According to r2SCAN meta-GGA, yttrium scandium hydride (Y2ScH6) [#139] has a bulk modulus of 89 GPa.
At the r2SCAN meta-GGA level, scandium aluminum titanium oxide (ScAlTiO5) [#61] shows a formation energy of -3.46 eV per atom.